Calculated properties

| compound | symmetry | case | measured | theory | remark | magnetic moment per atom [Bohr magnetons per atom] |
|---|---|---|---|---|---|---|
| Fe-Zn compound FeZn | Pm3̄m | - | - | HSE03 | - | 1.4 |
| iron cobalt magnesium carbide Fe₃Co₃Mg₂C₂ | P4mm | +1% uniaxial strain parallel to [110] | - | BLYP | - | 0.5 |
| Mn-Fe-Co-Ni compound Mn₂Fe₂CoNi₃ | P4mm | at a pressure of 20 GPa | - | r2SCAN | doubtful | 1.9 |
| yttrium nickel boride Y₃Ni₁₃B₂ | P6/mmm | - | Y3Ni13B2 (phase not stated): saturation moment per atom 0.0139 μB (5 K, in 5 T, weak ferromagnetism) | TPSS | - | 0.1 |